When As5GaIn4 (Imm2) (cell parameters taken from In4GaP5) is calculated with GGA-PBEsol (remark: doubtful: the gap is so narrow that the bands may be inverted), the hole mass (harmonic mean over directions) is 0.051 m_e.

We ran GGA-PBEsol on YInAl2O6 (R32) and found that its formation energy is -2.87 eV/atom.

We ran GGA-PBE on NaCl-type lanthanum nitride and found that its longitudinal speed of sound in a polycrystal is 5.597 km/s, its transverse speed of sound in a polycrystal is 3.152 km/s and its elastic Debye temperature is 393.5 K. In experiments on LaN (Fm-3m), the Debye temperature is 300 K (B1, calorimetric, computed per mole of metal atoms, not per mole of all atoms, low-temperature specific heat).

When Ba6GaN5 (P6_3/mcm) is calculated with GGA-PBE, the density is 5.300 g/cm³, the mean distance to the nearest neighbour is 2.481 Å, the lattice constant a is 7.085 Å, the lattice constant c is 13.89 Å and the mean distance from the Ba site to its 3 nearest neighbours is 2.774 Å.

We ran GGA-PBEsol on BaIn2P2 (P6_3/mmc) (remark: without LO-TO splitting) and found that its highest zone-center phonon is 263 cm-1.

We ran GGA-PBE on cubic cesium lead bromide (Pm-3m) (at p = 0.5 GPa) and found that its calculated band gap is 1.70 eV.

We ran revPBE on HfMoCN (R3m) (remark: doubtful: it includes the strain energy of another functional's geometry) and found that its formation energy is -0.77 eV/atom.

When PtSe2Te2Ti (Pm) is calculated with optB88-vdW, the volume is 25.4 Å³/atom.